1. BeP2 (space group P41212, #92), (001) facet, 8.5 Å thick film: MGGAC ionization energy 5.93 eV
2. BiSb3Se4Te2 (space group Cm, #8), two-dimensional (2D) nanosheet, N = 3 layers: HSE06@PBE (remark: doubtful) ionization energy 5.58 eV
3. HfTe5 (space group Cm, #8), two-dimensional (2D) nanosheet, N = 3 layers: rVV10 (remark: doubtful) ionization energy 4.74 eV
4. K6AsBi (space group P-6m2, #187), (11-20) facet, 11.9 Å thick film: PBEsol ionization energy 2.59 eV